Relaxed structures from a DFT study of W substituting for Ni at the coincidence interface of NiAl(110) with O-terminated α-quartz SiO2(0001)

They can include metastable forms and reference structures, such as a clean host or a free molecule. Learned potentials proposed many of the starting structures, and made any amorphous part.

A periodic cell (Al92Ni91O96Si40W), relaxed in r2SCAN with the first 54 atoms held:
320
Lattice="8.5906 0 0 0 20.2483 0 -0.2055 -1.1179 22.9978" pbc="T T T"
Al 0.323 1.729 0.011
Al 5.979 9.548 0.025
Al 0.394 13.598 -0.001
Ni 4.376 11.595 0.145
Ni 4.623 15.631 0.084
Ni 7.573 15.771 0.084
Al 6.074 5.73 0.183
Ni 1.766 19.882 0.2
Ni 4.412 19.917 0.238
Ni 7.407 20.069 0.189
Ni 7.306 3.6 0.286
Ni 2.131 4.267 0.263
Ni 1.568 7.398 0.301
Ni 7.726 11.599 0.334
Ni 4.506 3.777 0.377
Ni 7.671 7.635 0.387
Ni 3.167 9.546 0.438
Ni 1.755 11.624 0.533
O 2.204 10.683 20.132
Si 1.721 12.199 20.113
Si 6.151 -0.818 20.418
Si 1.805 7.101 20.401
Si 5.924 9.851 20.381
Si 6.051 14.707 20.443
Si 1.688 17.089 20.406
Si 5.831 4.633 20.533
Si 1.35 2.234 20.606
O 5.475 0.411 21.19
O 1.165 8.38 21.202
O 6.087 8.532 21.294
O 2.344 15.921 21.348
O 1.01 3.581 21.419
O 5.422 11.062 21.354
O 6.557 13.489 21.383
O 5.229 15.69 21.448
O 6.41 18.176 21.432
O 2.326 6.003 21.451
Al 2.36 9.73 21.535
O 0.728 17.831 21.503
O 6.87 3.853 21.569
O 1.46 12.817 21.64
O 1.416 0.973 21.668
O 4.889 5.296 21.715
Al -0.101 4.444 22.546
Al 3.287 5 22.596
Al 5.874 12.322 22.563
Al 5.809 16.915 22.613
Al 5.644 0.659 22.918
Al 0.334 8.46 22.94
Al 3.006 16.685 22.894
Al 0.069 16.781 22.876
Al 2.833 0.674 22.972
Al 2.891 12.56 22.989
Ni 1.487 14.754 22.977
Ni 4.699 13.734 1.826
Ni 4.659 17.792 1.837
Ni 7.375 17.815 1.774
Ni 7.42 13.746 1.903
Al 3.173 15.746 1.941
Ni 1.735 17.77 1.903
Ni 7.42 1.646 2.004
Al 0.356 3.653 2.041
Ni 7.479 9.664 2.048
Al 0.326 15.736 1.968
Al 6.055 15.764 1.977
Al 0.268 19.824 2.045
Ni 1.716 1.559 2.065
Ni 4.567 1.612 2.079
Ni 4.494 5.673 2.058
Ni 7.555 5.653 2.06
Al 6.005 7.65 2.081
Al 3.194 7.737 2.056
Al 6.05 11.713 2.072
Ni 1.753 13.705 2.099
Al 3.123 19.817 2.122
Al 6 19.866 2.06
Al 3.111 3.592 2.248
Al 6.006 3.66 2.207
Ni 1.755 5.703 2.178
Ni 4.723 9.71 2.185
Al 3.269 11.691 2.246
Al 0.369 7.702 2.264
Ni 1.683 9.725 2.308
Al 0.274 11.723 2.322
Al 0.268 17.772 3.917
Al 3.183 17.775 3.94
Al 6.035 13.75 4.046
Ni 1.748 15.753 3.954
Ni 4.62 15.775 3.979
Ni 7.452 15.759 3.999
Al 6.034 17.794 3.962
Al 0.275 1.599 4.093
Al 3.135 1.581 4.137
Al 6.036 1.598 4.11
Ni 7.49 3.639 4.143
Al 0.307 5.647 4.144
Al 3.159 5.647 4.145
Al 6.032 5.635 4.105
Ni 7.436 7.649 4.096
Ni 4.611 7.655 4.077
Al 0.288 13.755 4.109
Al 3.217 13.753 4.077
Ni 1.683 19.813 4.074
Ni 4.597 19.808 4.063
Ni 7.456 19.813 4.062
Ni 1.683 3.617 4.18
Ni 4.582 3.607 4.164
Ni 1.784 7.688 4.172
Al 0.275 9.706 4.215
Al 3.214 9.7 4.185
Al 6.068 9.694 4.159
Ni 1.774 11.721 4.231
Ni 4.661 11.721 4.208
Ni 7.421 11.729 4.249
Ni 1.719 17.803 5.885
Al 0.352 15.761 6.041
Al 3.134 15.771 6.032
Al 6.028 15.775 6.045
Ni 4.566 17.808 6
Ni 7.488 17.768 5.98
Ni 4.605 1.602 6.14
Ni 4.581 5.585 6.123
Al 5.996 7.648 6.108
Al 0.314 7.686 6.148
Al 3.202 7.672 6.144
Ni 1.761 13.735 6.145
Al 0.29 19.814 6.109
Al 3.132 19.83 6.08
Al 6.03 19.813 6.078
Ni 1.674 1.586 6.187
Ni 7.477 1.575 6.182
Al 0.3 3.62 6.217
Al 3.119 3.6 6.17
Al 6.058 3.591 6.176
Ni 7.487 5.648 6.173
Ni 1.732 5.656 6.155
Ni 1.759 9.738 6.189
Ni 4.624 9.712 6.204
Ni 7.451 9.709 6.209
Al 0.298 11.75 6.237
Al 3.201 11.745 6.209
Al 6.039 11.771 6.242
Ni 4.606 13.769 6.154
Ni 7.461 13.774 6.177
Ni 4.48 15.823 8.03
Ni 7.586 15.782 8.028
Al 0.35 17.791 7.957
Al 3.077 17.815 7.96
Al 6.031 17.775 7.961
Al 3.149 1.575 8.109
Al 6.016 5.547 8.1
Al 3.156 5.648 8.14
Ni 1.804 7.703 8.097
Ni 4.548 19.793 8.059
Ni 7.465 19.804 8.13
Al 6.031 1.53 8.161
Al 0.286 1.578 8.246
Ni 4.523 3.598 8.159
Ni 4.576 7.677 8.177
Al 3.178 9.707 8.177
Al 0.325 9.801 8.222
Al 6.013 9.826 8.197
Al 0.368 13.768 8.159
Al 3.204 13.765 8.197
Al 5.951 13.872 8.24
Ni 1.716 19.842 8.225
Ni 1.735 3.617 8.318
Ni 7.54 3.584 8.274
Al 0.332 5.608 8.251
W 7.423 7.693 8.305
Ni 1.799 11.762 8.269
Ni 4.6 11.753 8.271
Ni 7.398 11.852 8.336
Ni 1.777 15.739 8.294
Ni 6.069 15.86 9.849
Ni 4.552 17.777 9.763
Ni 7.465 17.845 9.794
Ni 4.553 1.587 10.007
Ni 4.643 5.707 9.995
Ni 4.609 9.696 10.045
Ni 7.485 13.833 9.957
Ni 1.675 17.832 9.96
Ni 1.836 1.577 10.066
Ni 7.373 1.657 10.148
Al 5.963 3.606 10.087
Ni 1.813 5.65 10.052
Ni 0.438 7.644 10.098
Ni 1.754 9.738 10.072
Ni 1.788 13.697 10.121
Ni 7.332 5.668 10.18
Ni 7.407 9.632 10.162
Ni 5.924 19.744 10.178
Al 0.305 11.794 10.322
Al 0.235 15.891 10.318
Al 3.296 -0.494 10.444
Al 0.116 -0.378 10.351
Al 5.91 7.716 10.432
Al 3.235 11.667 10.361
Al 3.288 15.848 10.362
Al 3.248 3.66 10.514
Al 3.099 7.703 10.465
Al 6.014 11.799 10.53
Al 0.391 3.593 10.59
O 7.641 11.198 11.646
O 4.561 12.383 11.626
O 3.147 14.573 11.66
Al 6.004 17.533 11.665
O 0.181 15.355 12.019
Al 5.538 0.908 12.092
Al 1.361 18.378 12.185
O 0.311 -0.416 12.32
O 3.634 4.144 12.288
O 0.653 4.174 12.298
Al 5.263 5.38 12.312
O 7.077 5.562 12.31
Al 0.975 7.991 12.275
O 2.785 7.949 12.37
O 2.908 19.215 12.556
O 7.108 1.46 12.658
Si 3.935 13.54 12.655
O 4.606 17.18 12.683
O 7.224 17.392 12.904
O 0.444 9.383 13.134
O 4.455 1.723 13.179
Si 8.362 5.161 13.185
O 5.033 6.857 13.182
Si 8.143 10.694 13.162
Si 8.201 16.194 13.239
Si 8.276 0.663 13.392
Si 4.021 18.434 13.445
Si 4.008 3.178 13.544
O 5.12 14.296 13.484
Si 3.849 7.806 13.6
O 0.647 6.578 13.715
O 2.944 12.735 13.695
O 0.987 17.242 13.681
O 5.237 19.513 13.741
O 0.4 11.943 13.774
O 0.794 1.696 13.944
O 5.293 4.188 13.968
O 6.789 10.411 13.975
O 4.412 9.25 14.063
O 7.559 15.192 14.348
O 7.807 4.564 14.604
O 7.653 -0.164 14.661
O 2.921 3.093 14.731
Si 1.742 12.182 14.664
O 3.021 7.112 14.809
Si 6.083 14.605 14.767
O 3.296 17.926 14.808
Si 5.726 9.66 14.911
Si 6.158 -0.584 15.102
Si 1.817 17.382 15.135
Si 1.727 2.093 15.195
Si 6.331 4.401 15.239
Si 1.477 6.912 15.186
O 2.021 10.777 15.447
O 6.244 13.201 15.545
O 6.34 8.326 15.605
O 1.719 15.904 15.685
O 2.221 0.689 15.821
O 0.976 8.301 15.841
O 1.475 13.297 15.804
O 5.442 15.699 15.78
O 6.132 18.266 15.869
O 5.465 0.568 15.985
O 5.872 5.718 16.032
O 5.312 10.724 16.037
O 6.224 3.094 16.146
O 1.385 5.637 16.146
O 1.149 18.476 16.097
O 0.97 2.959 16.337
Si 1.552 9.671 16.549
Si 6.081 7.178 16.711
Si 5.74 12.144 16.661
Si 1.56 14.641 16.679
Si 5.753 16.963 16.747
Si 1.707 -0.44 16.858
Si 5.673 1.819 16.973
Si 1.227 4.348 17.121
O 2.843 9.28 17.433
O 4.404 12.651 17.398
O 0.363 10.254 17.482
O 0.195 14.779 17.533
O 4.25 2.197 17.639
O 7.406 7.069 17.638
O 4.774 7.511 17.588
O 2.87 14.715 17.615
O 4.403 17.211 17.613
O 0.461 0.119 17.692
O 6.945 11.958 17.698
O 7.055 16.728 17.679
O 2.982 -0.812 17.757
O 2.571 4.213 18.044
O -0.128 4.621 17.972
O 6.754 1.429 18.082
Si 3.866 8.55 18.44
Si 3.842 13.733 18.445
Si 8.058 11.136 18.512
Si 8.145 15.892 18.524
Si 3.872 18.39 18.601
Si 7.952 5.982 18.697
Si 8.042 0.757 18.765
Si 3.603 3.165 18.756
O 0.81 16.746 19.087
O 4.815 9.604 19.204
O 0.376 12.28 19.23
O 5.104 14.426 19.159
O 5.211 19.068 19.154
O 0.652 6.554 19.44
O 0.189 1.959 19.539
O 4.852 3.88 19.506
O 3.042 7.687 19.541
O 7.329 10.212 19.621
O 2.929 13.101 19.589
O 6.733 5.66 19.702
O 7.594 -0.4 19.788
O 2.775 2.314 19.846
O 7.419 15.311 19.833
O 2.962 17.91 19.838

A periodic cell (Al92Ni91O96Si40W), relaxed in r2SCAN with the first 54 atoms held:
320
Lattice="8.5906 0 0 0 20.2483 0 -0.2055 -1.1179 22.9978" pbc="T T T"
Al 0.323 1.729 0.011
Al 5.979 9.548 0.025
Al 0.394 13.598 -0.001
Ni 4.376 11.595 0.145
Ni 4.623 15.631 0.084
Ni 7.573 15.771 0.084
Al 6.074 5.73 0.183
Ni 1.766 19.882 0.2
Ni 4.412 19.917 0.238
Ni 7.407 20.069 0.189
Ni 7.306 3.6 0.286
Ni 2.131 4.267 0.263
Ni 1.568 7.398 0.301
Ni 7.726 11.599 0.334
Ni 4.506 3.777 0.377
Ni 7.671 7.635 0.387
Ni 3.167 9.546 0.438
Ni 1.755 11.624 0.533
O 2.204 10.683 20.132
Si 1.721 12.199 20.113
Si 6.151 -0.818 20.418
Si 1.805 7.101 20.401
Si 5.924 9.851 20.381
Si 6.051 14.707 20.443
Si 1.688 17.089 20.406
Si 5.831 4.633 20.533
Si 1.35 2.234 20.606
O 5.475 0.411 21.19
O 1.165 8.38 21.202
O 6.087 8.532 21.294
O 2.344 15.921 21.348
O 1.01 3.581 21.419
O 5.422 11.062 21.354
O 6.557 13.489 21.383
O 5.229 15.69 21.448
O 6.41 18.176 21.432
O 2.326 6.003 21.451
Al 2.36 9.73 21.535
O 0.728 17.831 21.503
O 6.87 3.853 21.569
O 1.46 12.817 21.64
O 1.416 0.973 21.668
O 4.889 5.296 21.715
Al -0.101 4.444 22.546
Al 3.287 5 22.596
Al 5.874 12.322 22.563
Al 5.809 16.915 22.613
Al 5.644 0.659 22.918
Al 0.334 8.46 22.94
Al 3.006 16.685 22.894
Al 0.069 16.781 22.876
Al 2.833 0.674 22.972
Al 2.891 12.56 22.989
Ni 1.487 14.754 22.977
Ni 4.697 13.737 1.825
Ni 4.656 17.793 1.841
Ni 7.375 17.816 1.774
Ni 7.425 13.742 1.917
Al 3.17 15.75 1.946
Ni 1.734 17.774 1.906
Ni 1.723 1.566 2.046
Ni 4.561 1.614 2.042
Ni 7.415 1.657 1.983
Al 0.364 3.667 2.013
Al 0.328 15.742 1.974
Al 6.056 15.765 1.98
Al 0.267 19.824 2.038
Al 5.999 19.864 2.047
Ni 4.497 5.682 2.07
Ni 7.555 5.661 2.065
Al 3.196 7.743 2.059
Al 6.007 7.659 2.084
Ni 7.479 9.67 2.057
Al 6.046 11.716 2.068
Ni 1.755 13.709 2.094
Al 3.122 19.814 2.115
Al 3.117 3.607 2.236
Al 5.998 3.676 2.189
Ni 1.764 5.71 2.181
Ni 4.721 9.716 2.19
Al 3.269 11.698 2.249
Al 0.372 7.711 2.267
Ni 1.691 9.733 2.315
Al 0.281 11.727 2.318
Al 0.274 17.784 3.927
Al 3.172 17.785 3.948
Al 0.265 1.611 4.035
Al 6.03 13.766 4.047
Ni 1.748 15.767 3.975
Ni 4.612 15.787 3.986
Ni 7.456 15.77 4.004
Al 6.032 17.797 3.966
Ni 4.598 19.808 4.042
Ni 7.443 19.819 4.04
Al 3.154 1.598 4.091
Al 6.022 1.61 4.058
Ni 1.68 3.638 4.136
Ni 4.587 3.643 4.142
Ni 7.493 3.643 4.075
Al 0.315 5.665 4.141
Al 6.032 5.658 4.102
Ni 4.608 7.671 4.087
Ni 7.44 7.663 4.111
Al 0.293 13.767 4.109
Al 3.217 13.761 4.077
Ni 1.686 19.834 4.062
Al 3.16 5.666 4.161
Ni 1.795 7.696 4.175
Al 0.283 9.715 4.218
Al 3.213 9.71 4.201
Al 6.067 9.706 4.164
Ni 1.773 11.727 4.23
Ni 4.663 11.732 4.215
Ni 7.421 11.764 4.22
Ni 1.721 17.843 5.937
Ni 1.677 1.601 6.04
Al 6.03 15.778 6.043
Ni 4.549 17.813 5.999
Ni 7.49 17.784 5.979
Ni 4.622 1.642 6.073
Ni 7.442 1.609 6.076
Al 3.121 3.644 6.133
Al 6.06 3.642 6.136
Ni 7.482 5.673 6.14
Al 6.031 7.676 6.136
Ni 1.766 13.732 6.128
Al 0.353 15.771 6.06
Al 3.129 15.781 6.055
Al 0.26 19.83 6.065
Al 3.156 19.846 6.056
Al 6.017 19.827 6.07
Al 0.295 3.654 6.159
Ni 4.605 5.643 6.151
Ni 1.712 5.679 6.188
Al 0.309 7.699 6.162
Al 3.193 7.684 6.161
Ni 1.744 9.735 6.219
Ni 4.633 9.704 6.221
Ni 7.463 9.717 6.188
Al 0.298 11.744 6.241
Al 3.205 11.737 6.216
Al 6.049 11.757 6.244
Ni 4.606 13.77 6.155
Ni 7.465 13.77 6.174
Al 6.021 17.802 7.911
Al 0.232 1.639 8.039
Al 3.184 1.648 7.981
Ni 4.501 15.808 8.03
Ni 7.564 15.777 8.036
Al 0.335 17.802 7.981
Al 3.077 17.836 8.011
Ni 1.694 -0.37 8.091
Al 6.016 1.551 8.094
Ni 4.567 3.643 8.115
Al 6.085 5.656 8.11
Ni 1.781 7.699 8.137
Ni 7.444 7.701 8.129
Ni 4.538 19.809 8.087
Ni 7.465 19.811 8.128
Ni 1.707 3.635 8.242
Ni 7.504 3.645 8.201
Al 3.145 5.645 8.156
Al 0.278 5.694 8.226
Ni 4.601 7.662 8.162
Al 0.29 9.713 8.21
Al 3.19 9.692 8.194
Al 6.066 9.715 8.18
Al 0.377 13.764 8.151
Al 3.207 13.754 8.198
Al 5.966 13.829 8.236
Ni 1.798 11.743 8.261
Ni 4.624 11.717 8.265
Ni 7.408 11.786 8.347
Ni 1.785 15.758 8.346
Ni 4.635 17.725 9.763
Ni 7.375 17.762 9.779
Ni 7.513 13.81 9.948
Ni 6.06 15.769 9.877
W 1.754 1.254 10.018
Ni 4.545 1.544 9.973
Ni 7.413 1.621 10.022
Ni 1.748 5.62 10.04
Ni 4.671 5.665 9.96
Ni 4.67 9.642 10.03
Ni 1.621 17.993 10.001
Al 5.98 3.563 10.062
Ni 0.32 7.62 10.061
Ni 7.441 9.595 10.104
Ni 1.732 9.703 10.056
Ni 1.792 13.676 10.111
Ni 7.406 5.556 10.154
Al 6.083 7.642 10.221
Ni 5.935 19.738 10.217
Al 3.253 11.627 10.349
Al 0.315 11.755 10.323
Al 0.264 15.915 10.317
Al 3.134 7.645 10.406
Al 3.301 15.839 10.357
Al 3.215 3.616 10.5
Al 8.387 -0.495 10.597
Al 6.043 11.742 10.557
Al 0.401 3.516 10.687
Al 3.483 19.598 10.694
O 4.571 12.357 11.617
O 7.64 11.279 11.685
O 3.165 14.558 11.652
Al 5.99 17.464 11.704
Al 5.691 1.07 12.007
O 0.226 15.353 12.01
Al 0.947 8.011 12.21
O 3.668 4.14 12.263
Al 5.284 5.371 12.286
O 7.089 5.589 12.315
O 2.776 7.937 12.279
Al 1.375 18.411 12.26
O 0.673 4.196 12.357
O 0.233 -0.479 12.513
Si 3.954 13.523 12.646
O 2.969 19.166 12.632
O 4.609 17.118 12.743
O 7.102 1.501 12.914
O 7.225 17.336 12.924
O 4.46 1.701 13.077
O 0.489 9.422 13.085
Si 8.362 5.193 13.207
O 4.985 6.819 13.166
Si 8.167 10.719 13.168
Si 8.23 16.159 13.246
Si 4.046 3.153 13.507
Si 3.837 7.825 13.53
O 5.146 14.273 13.47
Si 4.066 18.365 13.548
Si 8.262 0.653 13.571
O 0.638 6.62 13.703
O 2.969 12.726 13.697
O 1.002 17.214 13.707
O 0.421 11.958 13.801
O 5.335 4.151 13.942
O 5.268 19.417 13.86
O 0.857 1.656 14.002
O 4.445 9.267 13.951
O 6.835 10.395 13.999
O 7.589 15.138 14.34
O 7.813 4.613 14.635
O 2.996 3.058 14.726
Si 1.772 12.175 14.674
O 2.992 7.221 14.772
Si 6.099 14.589 14.76
O 7.665 -0.153 14.859
Si 5.72 9.649 14.874
O 3.301 17.851 14.882
Si 6.149 -0.591 15.211
Si 1.797 2.089 15.23
Si 6.331 4.396 15.238
Si 1.467 6.956 15.167
Si 1.798 17.361 15.178
O 2.046 10.765 15.448
O 6.289 8.304 15.584
O 6.232 13.194 15.556
O 1.647 15.899 15.749
O 1.514 13.282 15.822
O 5.463 15.708 15.753
O 2.275 0.694 15.883
O 0.938 8.319 15.853
O 5.404 0.582 16.018
O 5.828 5.701 16.029
O 5.285 10.713 15.998
O 6.136 18.284 16.021
O 1.429 5.668 16.121
O 1.14 18.495 16.096
O 6.244 3.093 16.153
O 1.035 2.988 16.34
Si 1.554 9.673 16.555
Si 6.052 7.162 16.699
Si 5.728 12.116 16.652
Si 1.57 14.611 16.714
Si 5.764 16.921 16.789
Si 1.728 -0.448 16.882
Si 5.669 1.832 16.985
Si 1.257 4.39 17.108
O 2.839 9.268 17.438
O 4.399 12.615 17.41
O 0.376 10.268 17.491
O 4.249 2.231 17.644
O 7.385 7.065 17.619
O 4.761 7.496 17.597
O 0.226 14.697 17.606
O 2.904 14.71 17.611
O 0.501 0.121 17.737
O 6.933 11.924 17.689
O 7.08 16.641 17.68
O 4.424 17.131 17.682
O 3.004 19.374 17.75
O -0.11 4.646 17.943
O 6.761 1.418 18.078
O 2.583 4.262 18.06
Si 3.866 8.546 18.445
Si 3.855 13.715 18.447
Si 8.057 11.133 18.517
Si 8.169 15.845 18.551
Si 3.889 18.35 18.618
Si 7.951 5.991 18.684
Si 8.047 0.759 18.775
Si 3.597 3.19 18.759
O 0.826 16.731 19.082
O 4.819 9.604 19.2
O 0.368 12.278 19.242
O 5.125 14.406 19.152
O 5.221 19.054 19.155
O 0.647 6.572 19.432
O 4.849 3.882 19.518
O 0.172 1.97 19.555
O 3.048 7.691 19.555
O 7.333 10.207 19.629
O 2.928 13.104 19.591
O 6.741 5.649 19.694
O 7.596 -0.398 19.796
O 2.765 2.322 19.834
O 7.435 15.314 19.872
O 2.968 17.914 19.864

A slab (Al92Ni91O96Si40W, net moment 1.9 μB), relaxed in r2SCAN with the first 54 atoms held:
320
Lattice="8.5906 0 0 0 20.2483 0 0 0 36.5" pbc="T T F"
Si 1.721 12.199 15.049
O 2.204 10.683 15.067
Si 1.805 7.101 15.336
Si 5.924 9.851 15.316
Si 1.688 17.089 15.341
Si 6.051 14.707 15.378
Si 6.151 19.43 15.353
Si 1.35 2.234 15.541
Si 5.831 4.633 15.468
O 5.475 0.411 16.125
O 1.165 8.38 16.137
O 6.087 8.532 16.229
O 5.422 11.062 16.289
O 6.557 13.489 16.318
O 2.344 15.921 16.283
O 1.01 3.581 16.354
O 2.326 6.003 16.386
O 5.229 15.69 16.383
O 0.728 17.831 16.438
O 6.41 18.176 16.367
O 6.87 3.853 16.504
Al 2.36 9.73 16.47
O 1.416 0.973 16.603
O 4.889 5.296 16.65
O 1.46 12.817 16.575
Al 8.49 4.444 17.481
Al 3.287 5 17.531
Al 5.874 12.322 17.498
Al 5.809 16.915 17.548
Al 3.006 16.685 17.829
Al 0.069 16.781 17.811
Al 0.117 0.612 17.944
Al 2.833 0.674 17.907
Al 5.644 0.659 17.853
Al 0.334 8.46 17.875
Al 0.188 12.48 17.932
Al 2.891 12.56 17.924
Ni 1.487 14.754 17.912
Al 5.774 8.43 17.958
Ni 4.417 14.513 18.017
Ni 7.367 14.653 18.017
Al 5.869 4.613 18.116
Ni 4.17 10.477 18.078
Ni 1.561 18.764 18.133
Ni 7.201 18.951 18.122
Ni 7.101 2.482 18.219
Ni 1.925 3.15 18.195
Ni 1.363 6.28 18.234
Ni 4.206 18.799 18.171
Ni 4.3 2.659 18.31
Ni 7.466 6.517 18.319
Ni 7.521 10.481 18.267
Ni 2.962 8.428 18.371
Ni 1.549 10.507 18.466
O 3.62 18.62 6.503
O 4.515 12.818 6.594
O 8.091 16.006 6.604
O 0.29 10.149 6.72
O 0.006 0.395 6.842
O 4.613 2.853 6.845
O 8.557 5.292 6.85
O 4.349 7.269 6.87
O 5.251 11.876 7.677
O 0.922 4.362 7.766
O 5.013 16.925 7.787
O 0.91 19.725 7.814
O 5.273 1.83 7.907
O 0.965 9.304 7.918
Si 7.526 16.324 8.049
Si 3.849 18.123 8.016
O 5.218 6.63 8.069
Si 4.05 12.869 8.143
Si 8.335 10.337 8.232
O 6.292 17.477 8.17
Si 8.287 0.369 8.429
Si 4.067 2.819 8.366
Si 8.296 5.201 8.44
Si 3.971 7.627 8.402
O 2.629 12.287 8.579
O 6.916 9.771 8.678
O 6.961 14.955 8.742
O 2.579 17.403 8.698
O 2.621 2.278 8.757
O 7.056 4.423 9.072
O 2.669 7.04 9.105
O 4.365 9.041 9.065
O 0.115 11.643 9.106
O 4.424 14.098 9.108
O 8.553 17.045 9.088
O 4.403 19.228 9.072
O 7.016 19.92 9.059
O 0.129 1.6 9.385
O 4.447 3.979 9.424
O 0.092 6.423 9.422
Si 5.734 9.573 9.749
Si 1.529 12.128 9.747
Si 5.808 14.618 9.795
Si 1.382 17.336 9.762
Si 5.695 19.638 9.93
Si 1.565 2.074 9.953
Si 5.845 4.386 10.13
Si 1.427 6.998 10.13
O 5.404 10.953 10.513
O 1.347 13.518 10.524
O 1.287 18.725 10.611
O 5.352 0.792 10.683
O 1.101 8.477 10.688
O 5.47 15.912 10.691
O 1.328 3.461 10.762
O 5.668 5.838 10.816
O 6.233 8.461 10.814
O 2.007 10.987 10.79
O 6.308 13.432 10.779
O 1.711 16.149 10.814
O 2.147 0.959 10.963
O 6 18.515 11.058
O 6.157 3.274 11.268
O 1.823 5.999 11.356
Si 1.655 9.666 11.636
Si 5.83 12.112 11.555
Si 1.588 14.736 11.551
Si 6.063 7.129 11.69
Si 5.788 17.074 11.747
Si 1.777 19.813 11.689
Si 5.725 1.824 11.849
Si 1.516 4.524 11.953
O 3.014 9.156 12.33
O 2.977 14.538 12.372
O 7.461 6.892 12.469
O 7.064 11.632 12.461
O 4.531 12.423 12.475
O 0.285 14.746 12.534
O 3.07 19.315 12.513
O 7.15 16.767 12.577
O 4.381 2.007 12.743
O 0.517 10.003 12.728
O 4.487 17.106 12.73
O 0.58 20.116 12.73
O 6.929 1.28 12.767
O 0.125 4.592 12.814
O 4.872 7.338 12.764
O 2.749 4.113 12.926
Si 3.886 13.627 13.338
Si 3.948 8.472 13.431
Si 8.174 15.881 13.443
Si 8.122 11.023 13.493
Si 3.876 18.369 13.533
Si 8.121 0.66 13.641
Si 8.047 5.868 13.561
Si 3.683 3.058 13.72
O 0.822 16.733 14.042
O 4.851 9.607 14.132
O 5.101 14.361 14.114
O 5.176 19.108 14.118
O 0.358 12.251 14.18
O 0.23 1.899 14.435
O 0.665 6.548 14.373
O 4.873 3.827 14.5
O 2.901 13.115 14.499
O 6.825 5.526 14.576
O 3.068 7.731 14.57
O 7.354 10.218 14.66
O 7.588 19.859 14.745
O 2.796 2.309 14.84
O 7.402 15.331 14.755
O 2.925 17.975 14.787
Ni 7.177 16.689 19.718
Ni 4.48 12.615 19.767
Ni 7.213 12.614 19.826
Ni 1.525 16.649 19.848
Ni 4.454 16.678 19.775
Ni 7.221 0.53 19.931
Al 0.12 14.621 19.905
Al 2.966 14.636 19.875
Al 5.85 14.645 19.903
Ni 1.517 0.439 19.986
Ni 4.359 0.493 19.993
Al 0.157 2.541 19.963
Ni 7.337 4.528 20.029
Ni 4.301 4.555 20.02
Al 5.813 6.529 20.043
Al 2.99 6.612 20.009
Ni 7.273 8.55 19.998
Al 5.836 10.588 19.976
Ni 1.554 12.593 20.019
Al 0.064 18.698 19.982
Al 5.799 18.742 19.988
Al 5.796 2.546 20.132
Ni 1.557 4.578 20.141
Ni 4.518 8.581 20.131
Al 2.919 18.688 20.054
Al 2.914 2.482 20.178
Al 0.154 6.569 20.219
Ni 1.478 8.591 20.245
Al 0.08 10.596 20.235
Al 3.059 10.556 20.166
Al 5.822 12.633 21.948
Ni 1.547 14.635 21.896
Ni 7.242 14.645 21.926
Ni 4.417 14.656 21.905
Al 0.071 16.655 21.894
Al 2.977 16.653 21.903
Al 5.832 16.677 21.907
Al 0.084 0.477 22.004
Al 2.941 0.464 22.049
Al 5.822 0.477 22.021
Ni 7.283 2.494 22.036
Al 0.083 12.64 22.012
Al 3.016 12.633 21.99
Ni 1.49 18.679 22.007
Ni 4.398 18.686 21.991
Ni 7.247 18.703 21.997
Ni 1.485 2.503 22.089
Ni 4.387 2.497 22.097
Al 0.102 4.528 22.12
Al 2.966 4.532 22.127
Al 5.829 4.521 22.076
Ni 4.408 6.542 22.061
Ni 7.233 6.524 22.102
Ni 1.587 6.554 22.138
Al 2.995 8.568 22.132
Al 5.866 8.558 22.107
Ni 1.57 10.608 22.134
Ni 4.457 10.589 22.099
Ni 7.205 10.615 22.097
Al 0.078 8.57 22.156
Ni 1.536 16.654 23.916
Ni 4.396 0.483 24.049
Ni 7.255 0.475 24.045
Ni 1.568 12.613 24.034
Ni 7.219 12.63 24.024
Al 0.102 14.64 23.96
Al 2.98 14.645 23.964
Al 5.818 14.662 23.965
Ni 4.394 16.688 23.97
Ni 7.248 16.677 23.969
Al 0.104 18.698 24.006
Al 2.935 18.699 23.999
Al 5.82 18.701 24.018
Ni 1.512 0.495 24.059
Al 0.088 2.516 24.107
Al 2.952 2.507 24.101
Al 5.84 2.491 24.099
Ni 4.418 4.506 24.138
Al 5.821 6.543 24.143
Al 0.102 6.55 24.133
Ni 4.414 8.568 24.129
Al 0.096 10.607 24.093
Al 2.986 10.599 24.101
Al 5.839 10.601 24.116
Ni 4.413 12.615 24.056
Ni 1.529 4.545 24.157
Ni 7.25 4.53 24.169
Al 2.995 6.546 24.15
Ni 1.534 8.581 24.164
Ni 7.268 8.574 24.152
Al 0.167 16.653 25.932
Al 0.083 12.648 25.989
Ni 1.561 14.622 25.986
Ni 4.427 14.682 26.039
Ni 7.22 14.684 26.006
Al 2.926 16.666 25.991
Al 5.78 16.722 26.034
Ni 4.292 18.711 25.974
Ni 7.338 18.674 25.988
Al 5.83 0.402 26.092
Al 0.103 0.491 26.065
Al 2.952 0.494 26.071
Ni 1.532 2.512 26.112
Ni 4.407 2.484 26.115
Ni 7.249 2.501 26.116
Ni 1.568 6.564 26.131
Ni 7.242 6.558 26.142
Al 2.984 8.584 26.139
Al 5.819 8.593 26.136
Ni 1.528 10.61 26.107
Ni 4.396 10.6 26.077
Ni 7.282 10.607 26.103
Al 3.018 12.633 26.122
Al 5.79 12.642 26.133
Ni 1.527 18.714 26.073
Al 2.976 4.52 26.153
Al 5.818 4.53 26.189
Al 0.106 4.552 26.193
Ni 4.401 6.56 26.207
Al 0.105 8.547 26.193
Ni 7.387 16.591 27.834
Ni 1.464 12.618 27.915
Ni 5.782 18.527 27.867
Ni 1.548 0.463 27.996
Ni 4.397 0.47 28.042
Ni 7.265 0.51 28.018
Ni 7.286 12.679 27.962
Ni 4.226 16.568 27.996
Ni 1.476 16.725 28.031
Ni 1.572 4.483 28.075
Ni 0.117 6.484 28.108
Ni 1.575 8.638 28.096
Ni 4.397 8.681 28.07
Ni 7.219 8.685 28.088
Al 0.142 14.605 28.085
Al 2.942 14.573 28.14
W 5.844 14.682 28.131
Al 0.023 18.771 28.113
Al 0.112 2.478 28.223
Al 2.974 2.479 28.235
Al 5.82 2.466 28.175
Ni 7.252 4.497 28.16
Ni 4.363 4.578 28.173
Al 5.907 6.661 28.23
Al 0.098 10.658 28.216
Al 2.957 10.671 28.16
Al 5.827 10.711 28.169
Al 3.032 18.701 28.155
Al 2.883 6.592 28.274
Al 5.891 16.971 29.736
Al 5.916 19.827 29.707
Al 0.077 8.02 29.783
Al 8.54 16.703 29.945
Al 5.826 4.563 30.002
